Computed values

Within PBE+D3(BJ), CdZnCl4 (P2/m) is found to have a calculated band-gap energy of 3.67 eV.